harmonic transition-state theory on rev-vdW-DF2 predicts that CH3CH2C(O)CHCHCHC* dissociation to CH3CH2C(O)CHCCHC* + H* at the (0001) surface of ruthenium (remark: this method missed its lab check on barriers) has a log10 of the forward rate coefficient in s⁻¹ at 200 °C of 10.2, a log10 of the forward rate coefficient in s⁻¹ at 300 °C of 10.8, a log10 of the forward rate coefficient in s⁻¹ at 400 °C of 11.2 and a log10 of the reverse rate coefficient in s⁻¹ per surface site at 300 °C, for unit coverages of the reacting species of 7.8.

harmonic transition-state theory on optB88-vdW//rev-vdW-DF2 gives SiH2I2(ads) → SiHI2(ads) + H(ads) on CoSi(100) with mixed Co/Si termination (remark: the same calculation in rev-vdW-DF2 missed its lab check on barriers; an adsorbate has partly split; it probably has a faster way to split; an earlier saddle may be higher) a log10 of the forward rate coefficient in s⁻¹ at 200 °C of 7.2, a log10 of the forward rate coefficient in s⁻¹ at 300 °C of 8.2 and a log10 of the forward rate coefficient in s⁻¹ at 400 °C of 9.0.

harmonic transition-state theory on RPBE//rev-vdW-DF2 predicts that cyclo[C(CHCH2)CHCHCHCHCH]* + O* → cyclo[C(CHCH)CHCHCHCHCH]* + OH* on Mo(321) has a lg(k_f/s⁻¹) at 200 °C, site-normalised, unit coverages of -2.8, a lg(k_f/s⁻¹) at 300 °C, site-normalised, unit coverages of 0.0, a lg(k_f/s⁻¹) at 400 °C, site-normalised, unit coverages of 2.0 and a log10 of the reverse rate coefficient in s⁻¹ per surface site at 300 °C, for unit coverages of the reacting species of 3.5.

harmonic transition-state theory on optB88-vdW//rev-vdW-DF2 predicts that the reaction CH2OH* → HCHO* + H* on Ni-terminated δ-Ni2Si(100) (axes b < a < c) (remark: the same calculation in rev-vdW-DF2 missed its lab check on barriers) has a log10 of the forward rate coefficient in s⁻¹ at 200 °C of 6.7, a log10 of the forward rate coefficient in s⁻¹ at 300 °C of 7.8, a log10 of the forward rate coefficient in s⁻¹ at 400 °C of 8.6 and a log10 of the reverse rate coefficient in s⁻¹ per surface site at 300 °C, for unit coverages of the reacting species of 5.5.

harmonic transition-state theory on optB88-vdW//rev-vdW-DF2 gives CH2OH(ads) → CH2(ads) + OH(ads) on Mo3Si(110) with Si termination (remark: the same calculation in rev-vdW-DF2 missed its lab check on barriers) a log10 of the forward rate coefficient in s⁻¹ at 200 °C of 8.7, a log10 of the forward rate coefficient in s⁻¹ at 300 °C of 9.5, a log10 of the forward rate coefficient in s⁻¹ at 400 °C of 10.1 and a log10 of the reverse rate coefficient in s⁻¹ per surface site at 300 °C, for unit coverages of the reacting species of 0.9.

harmonic transition-state theory on r2SCAN+rVV10//rev-vdW-DF2 predicts that the reaction H2* → 2 H* on Ni/Si-terminated NiSi(111) precovered with 2.6 Si per nm² (simulation cell of 1.16 nm² in the surface plane) (remark: the same calculation in rev-vdW-DF2 missed its lab check on clean surfaces' barriers) has a log10 of the forward rate coefficient in s⁻¹ at 200 °C of 5.4, a log10 of the forward rate coefficient in s⁻¹ at 300 °C of 6.0, a log10 of the forward rate coefficient in s⁻¹ at 400 °C of 6.4, a log10 of the reverse rate coefficient in s⁻¹ per surface site at 300 °C, for unit coverages of the reacting species of 2.7 and a log10 of the reaction probability per gas-surface collision at 300 °C of -5.0.

harmonic transition-state theory on r2SCAN+rVV10//rev-vdW-DF2 predicts that the cyclo[CH2CH2CHCHCH](ad) → HCp(ad) + H(ad) step on the mixed Hf/N termination of HfN(100) (remark: the same calculation in rev-vdW-DF2 missed its lab check on barriers; the program warned about an electronic state) has a log10 of the forward rate coefficient in s⁻¹ at 200 °C of 1.6, a log10 of the forward rate coefficient in s⁻¹ at 300 °C of 3.7, a log10 of the forward rate coefficient in s⁻¹ at 400 °C of 5.2 and a log10 of the reverse rate coefficient in s⁻¹ per surface site at 300 °C, for unit coverages of the reacting species of 0.1.

harmonic transition-state theory on optB88-vdW//rev-vdW-DF2 predicts that the reaction Al(C2H5)I2* → AlI2* + C2H5* on Al-terminated γ-TiAl(110) (remark: the same calculation in rev-vdW-DF2 missed its lab check on barriers; the saddle has no imaginary mode on a rigid slab) has a log10 of the forward rate coefficient in s⁻¹ at 200 °C of 9.3, a log10 of the forward rate coefficient in s⁻¹ at 300 °C of 9.8, a log10 of the forward rate coefficient in s⁻¹ at 400 °C of 10.1, a log10 of the reverse rate coefficient in s⁻¹ per surface site at 300 °C, for unit coverages of the reacting species of 10.8 and a log10 of the reaction probability per gas-surface collision at 300 °C of 0.0.

harmonic transition-state theory on optB88-vdW//rev-vdW-DF2 predicts that the reaction Si3H8* + F* → SiH3SiH2SiH2* + HF* on Si-terminated C49-TiSi2(021) (axes a < c < b) (remark: the same calculation in rev-vdW-DF2 missed its lab check on barriers; an adsorbate has partly split; the surface itself rearranges; a lower path, on which other bonds change too, may exist; a much lower path may exist) has a lg(k_f/s⁻¹) at 200 °C, site-normalised, unit coverages of -8.9, a lg(k_f/s⁻¹) at 300 °C, site-normalised, unit coverages of -5.0 and a lg(k_f/s⁻¹) at 400 °C, site-normalised, unit coverages of -2.3.

harmonic transition-state theory on optB88-vdW//rev-vdW-DF2 gives the surface reaction MoO(NH3)Cl4(ads) → MoO(NH3)Cl3(ads) + Cl(ads) on the Mo/N-terminated (001) plane of β-Mo2N (remark: the same calculation in rev-vdW-DF2 missed its lab check on barriers) a log10 of the forward rate coefficient in s⁻¹ at 200 °C of 5.9, a log10 of the forward rate coefficient in s⁻¹ at 300 °C of 6.9, a log10 of the forward rate coefficient in s⁻¹ at 400 °C of 7.7 and a log10 of the reverse rate coefficient in s⁻¹ per surface site at 300 °C, for unit coverages of the reacting species of -12.3.

harmonic transition-state theory on rev-vdW-DF2 gives CH3C(O)CCCH2* dissociation to CH3CCCCH2* + O* over the Ru/Si-terminated CsCl-type RuSi(110) slab (remark: this method missed its lab check on barriers) a log10 of the forward rate coefficient in s⁻¹ at 200 °C of 1.4, a log10 of the forward rate coefficient in s⁻¹ at 300 °C of 3.5, a log10 of the forward rate coefficient in s⁻¹ at 400 °C of 4.9 and a log10 of the reverse rate coefficient in s⁻¹ per surface site at 300 °C, for unit coverages of the reacting species of 7.3.

harmonic transition-state theory on optB88-vdW//rev-vdW-DF2 gives the reaction SiCl2(CH3)2* → SiCl2CH3* + CH3* on Ir(111) (remark: the same calculation in rev-vdW-DF2 missed its lab check on barriers; a lower path, on which other bonds change too, may exist; further bonds break past the saddle) a log10 of the forward rate coefficient in s⁻¹ at 200 °C of -0.9, a log10 of the forward rate coefficient in s⁻¹ at 300 °C of 1.3, a log10 of the forward rate coefficient in s⁻¹ at 400 °C of 2.8, a log10 of the reverse rate coefficient in s⁻¹ per surface site at 300 °C, for unit coverages of the reacting species of -7.4 and a log10 of the reaction probability per gas-surface collision at 300 °C of -9.5.

harmonic transition-state theory on optB88-vdW//rev-vdW-DF2 gives the reaction Rh(EtCp)(cod)* → Rh(cyclo[CH2CH2CHCHCH2CHCHCH])(EtCp)* + H* on Rh(111) (cod: 1,5-cyclooctadiene) (remark: the same calculation in rev-vdW-DF2 missed its lab check on barriers) a log10 of the forward rate coefficient in s⁻¹ at 200 °C of 7.0, a log10 of the forward rate coefficient in s⁻¹ at 300 °C of 8.0, a log10 of the forward rate coefficient in s⁻¹ at 400 °C of 8.7, a log10 of the reverse rate coefficient in s⁻¹ per surface site at 300 °C, for unit coverages of the reacting species of -6.4 and a log10 of the reaction probability per gas-surface collision at 300 °C of 0.0.

harmonic transition-state theory on optB88-vdW//rev-vdW-DF2 gives the reaction Ni(acac)2* → Ni(acac)* + acac* on Si-terminated NiSi2(111) (acac: acetylacetonate) (remark: the same calculation in rev-vdW-DF2 missed its lab check on barriers; no saddle, and the path may rise further) a log10 of the forward rate coefficient in s⁻¹ at 200 °C of 9.6, a log10 of the forward rate coefficient in s⁻¹ at 300 °C of 9.8, a log10 of the forward rate coefficient in s⁻¹ at 400 °C of 9.9, a log10 of the reverse rate coefficient in s⁻¹ per surface site at 300 °C, for unit coverages of the reacting species of -4.1 and a log10 of the reaction probability per gas-surface collision at 300 °C of 0.0.

harmonic transition-state theory on optB88-vdW//rev-vdW-DF2 gives SiH3OC(CH3)(CHC(CH3)(O))* → acac* + SiH3* on the Si-terminated CoSi2(111) surface (acac: acetylacetonate) (remark: the same calculation in rev-vdW-DF2 missed its lab check on barriers; a lower, chelated state may have been missed) a log10 of the forward rate coefficient in s⁻¹ at 200 °C of 6.3, a log10 of the forward rate coefficient in s⁻¹ at 300 °C of 7.7 and a log10 of the forward rate coefficient in s⁻¹ at 400 °C of 8.6.

harmonic transition-state theory on optB88-vdW//rev-vdW-DF2 gives SiHCl2* ⟶ SiHCl* + Cl* at the Si-terminated (011) facet of RhSi (MnP structure type, lattice constants b < a < c) (remark: the same calculation in rev-vdW-DF2 missed its lab check on barriers) a log10 of the forward rate coefficient in s⁻¹ at 200 °C of 12.5, a log10 of the forward rate coefficient in s⁻¹ at 300 °C of 12.5, a log10 of the forward rate coefficient in s⁻¹ at 400 °C of 12.6 and a log10 of the reverse rate coefficient in s⁻¹ per surface site at 300 °C, for unit coverages of the reacting species of 9.4.

harmonic transition-state theory on r2SCAN+rVV10//rev-vdW-DF2 gives Al(CH3CH(CH2)CH3)2Cl → Al(CH3CH(CH2)CH3)Cl + CH3CH(CH2)CH3 (all species adsorbed, RhAl(110), Al/Rh termination) (remark: the same calculation in rev-vdW-DF2 missed its lab check on barriers; an adsorbate has partly split) a log10 of the forward rate coefficient in s⁻¹ at 200 °C of 6.3, a log10 of the forward rate coefficient in s⁻¹ at 300 °C of 7.5 and a log10 of the forward rate coefficient in s⁻¹ at 400 °C of 8.3.

harmonic transition-state theory on optB88-vdW//rev-vdW-DF2 predicts that the reaction N(CH3)2* → CH3NCH2* + H* on Al-terminated Al3Ta(110) (remark: the same calculation in rev-vdW-DF2 missed its lab check on barriers) has a log10 of the forward rate coefficient in s⁻¹ at 200 °C of 0.3, a log10 of the forward rate coefficient in s⁻¹ at 300 °C of 2.6, a log10 of the forward rate coefficient in s⁻¹ at 400 °C of 4.2 and a log10 of the reverse rate coefficient in s⁻¹ per surface site at 300 °C, for unit coverages of the reacting species of 10.2.

harmonic transition-state theory on rev-vdW-DF2 predicts that *Nb(CH3)3Cl2 + *SiCl3 → *Nb(CH3)3Cl + *SiCl4 on Si-terminated NbSi2(10-12) (remark: this method missed its lab check on barriers; the surface itself rearranges; only an estimate, as no saddle converged) has a lg(k_f/s⁻¹) at 200 °C, site-normalised, unit coverages of -2.4, a lg(k_f/s⁻¹) at 300 °C, site-normalised, unit coverages of 0.4, a lg(k_f/s⁻¹) at 400 °C, site-normalised, unit coverages of 2.4 and a log10 of the reverse rate coefficient in s⁻¹ per surface site at 300 °C, for unit coverages of the reacting species of 3.9.

harmonic transition-state theory on rev-vdW-DF2 gives the reaction cyclo[CH(Si)CHCHCHCH]* → (Cp)* + Si* on Si-terminated IrSi(011) (axes b < a < c) (remark: this method missed its lab check on barriers) a log10 of the forward rate coefficient in s⁻¹ at 200 °C of 8.8, a log10 of the forward rate coefficient in s⁻¹ at 300 °C of 9.6, a log10 of the forward rate coefficient in s⁻¹ at 400 °C of 10.2 and a log10 of the reverse rate coefficient in s⁻¹ per surface site at 300 °C, for unit coverages of the reacting species of 9.6.

harmonic transition-state theory on r2SCAN+rVV10//rev-vdW-DF2 predicts that the reaction CH3N(CH3)CH2C(CH3)(O)O* + O* → CH3N(CH3)CHC(CH3)(O)O* + OH* on the Cu(111) surface (remark: the same calculation in rev-vdW-DF2 missed its lab check on barriers) has a lg(k_f/s⁻¹) at 200 °C, site-normalised, unit coverages of 2.1, a lg(k_f/s⁻¹) at 300 °C, site-normalised, unit coverages of 4.2, a lg(k_f/s⁻¹) at 400 °C, site-normalised, unit coverages of 5.8 and a log10 of the reverse rate coefficient in s⁻¹ per surface site at 300 °C, for unit coverages of the reacting species of 4.3.

harmonic transition-state theory on r2SCAN+rVV10//rev-vdW-DF2 gives Co(CO)(NO)(ads) → Co(NO)(ads) + CO(ads) on mixed-terminated (Al/Co) CoAl(110) (remark: the same calculation in rev-vdW-DF2 missed its lab check on barriers; the energy of spin polarization is rev-vdW-DF2's; the slab's lower magnetic state isn't used) a log10 of the forward rate coefficient in s⁻¹ at 200 °C of 9.0, a log10 of the forward rate coefficient in s⁻¹ at 300 °C of 9.9, a log10 of the forward rate coefficient in s⁻¹ at 400 °C of 10.6 and a log10 of the reverse rate coefficient in s⁻¹ per surface site at 300 °C, for unit coverages of the reacting species of 9.3.

harmonic transition-state theory on r2SCAN+rVV10//rev-vdW-DF2 gives the reaction SiF* → F* + Si* on W(110) (remark: the same calculation in rev-vdW-DF2 missed its lab check on barriers) a log10 of the forward rate coefficient in s⁻¹ at 200 °C of 0.9, a log10 of the forward rate coefficient in s⁻¹ at 300 °C of 2.9, a log10 of the forward rate coefficient in s⁻¹ at 400 °C of 4.4 and a log10 of the reverse rate coefficient in s⁻¹ per surface site at 300 °C, for unit coverages of the reacting species of 5.5.

harmonic transition-state theory on optB88-vdW//rev-vdW-DF2 gives the reaction WO2Cl2* + Si* → WO2Cl* + SiCl* on Si-terminated tetragonal WSi2(112) (remark: the same calculation in rev-vdW-DF2 missed its lab check on barriers; the surface itself rearranges) a lg(k_f/s⁻¹) at 200 °C, site-normalised, unit coverages of 4.7, a lg(k_f/s⁻¹) at 300 °C, site-normalised, unit coverages of 6.2, a lg(k_f/s⁻¹) at 400 °C, site-normalised, unit coverages of 7.2 and a log10 of the reverse rate coefficient in s⁻¹ per surface site at 300 °C, for unit coverages of the reacting species of 3.9.